First-principles data

r2SCAN+rVV10 run on clean (111) surface of aluminum, B atom (bonded to 3 Cl, and to Al of the surface) of intact adsorbed BCl3, coverage 0.91 per nm² finished: shortest B-Cl bond distance = 1.80 Å, max. B-Cl bond distance = 1.95 Å, bond length between adsorbate B and surface Al = 2.22 Å, height h above the top non-H atom of the adsorbate-free slab = 2.3 Å
r2SCAN+rVV10 run on clean AlN(10-10) slab, B atom (in BCl2; bonded to 2 Cl, and to N of the surface) of reacted BCl3 (split into BCl2 (on Al and N) and Cl (on Al)), coverage 1.08 per nm² (remark: other products may be lower) finished: shortest B-Cl bond distance = 1.79 Å, max. B-Cl bond distance = 1.82 Å, bond length between adsorbate B and surface N = 1.38 Å, height h above the top non-H atom of the adsorbate-free slab = 1.3 Å
r2SCAN+rVV10 run on amorphous HfO2 with 6.7 OH per nm², B atom (bonded to 3 Cl, and to O of the surface) of intact adsorbed BCl3, coverage 0.84 per nm² (remark: one small patch, and a learned potential made the glass; a bond of the surface opens) finished: shortest B-Cl bond distance = 1.85 Å, max. B-Cl bond distance = 1.97 Å, bond length between adsorbate B and surface O = 1.40 Å, height h above the top non-H atom of the adsorbate-free slab = -0.5 Å
r2SCAN+rVV10 run on hydroxylated α-Al2O3(0001) (15.3 bridging OH/nm²), B atom (bonded to 3 Cl, and to O of the surface) of intact adsorbed BCl3, coverage 0.73 per nm² (remark: a bond of the surface opens) finished: shortest B-Cl bond distance = 1.87 Å, max. B-Cl bond distance = 1.89 Å, bond length between adsorbate B and surface O = 1.47 Å, height h above the top non-H atom of the adsorbate-free slab = 1.9 Å
r2SCAN+rVV10 run on α-cristobalite SiO2(101) with OSiMe3 and OH coverages of 2.4 and 2.4 nm⁻², B atom (bonded to 3 Cl, and to O of the surface) of intact adsorbed BCl3, coverage 0.61 per nm² (remark: one of several forms of this termination; at best metastable, as a reacted form is lower) finished: shortest B-Cl bond distance = 1.82 Å, max. B-Cl bond distance = 1.83 Å, bond length between adsorbate B and surface O = 1.61 Å, height h above the top non-H atom of the adsorbate-free slab = -2.0 Å
r2SCAN+rVV10 run on clean (111) surface of iridium, B atom (in BCl2; bonded to 2 Cl, and to 2 Ir of the surface) of the adsorbed product of the step BCl3 → BCl2* + Cl*, coverage 0.98 per nm² (remark: the product may have lower forms) finished: shortest B-Cl bond distance = 1.79 Å, max. B-Cl bond distance = 1.93 Å, minimum B–Ir bond distance to the substrate = 2.13 Å, maximum B–Ir bond distance to the substrate = 2.14 Å, height h above the top non-H atom of the adsorbate-free slab = 1.7 Å